Ag4Cu3Al in Pmm2 (+3% biaxial strain in the (100) plane) was studied in GGA-PBEsol, where its theoretical electronic band gap equals 0.00 eV.